Computed values

zirconium nitride in No. 225, vacancy-mediated migration of Pd, N-site substitutional–vacancy pair, vacancy also on the N site | r²SCAN | Bader charge of Pd (in the lowest state) -1.60 e | magnetic moment of Pd (in the lowest state) 0 μB | relaxation volume (in the lowest state) 15.6 Å³ | shortest Pd-Zr distance (in the lowest state) 2.50 Å
interstitial Pd atom in amorphous hydrogenated silicon carbonitride, a-SiCN:H, containing 39 at.% H, q = +2, ensemble mean over amorphous models, lowest-energy site in each | r²SCAN (remark: the glass is a bond-switching model) | Bader charge of Pd 0.24 e | net spin moment 0.0 μB
OsAl in No. 221, vacancy-mediated migration of Pd, Os-site substitutional–vacancy pair, vacancy also on the Os site | r²SCAN | Bader charge of Pd (at the transition state) -1.43 e | magnetic moment of Pd (at the transition state) 0 μB | relaxation volume (at the transition state) 3.0 Å³ | shortest Pd-Al distance (at the transition state) 2.61 Å | shortest Pd-Os distance (at the transition state) 2.93 Å
rhodium aluminide in No. 221, vacancy-mediated migration of Pd, Rh-site substitutional–vacancy pair, vacancy also on the Rh site | r²SCAN | Bader charge of Pd (at the transition state) -1.79 e | magnetic moment of Pd (at the transition state) 0 μB | relaxation volume (at the transition state) 4.3 Å³ | shortest Pd-Al distance (at the transition state) 2.58 Å | shortest Pd-Rh distance (at the transition state) 2.95 Å
Pd atom occupying an Ta site in amorphous Ta75Si25, mean value over the sites sampled | r²SCAN (remark: a learned potential made the glass) | Bader charge of Pd -1.17 e | Bader volume of Pd 18.5 Å³ | magnetic moment of Pd 0 μB | distance from Pd to its nearest atom 2.38 Å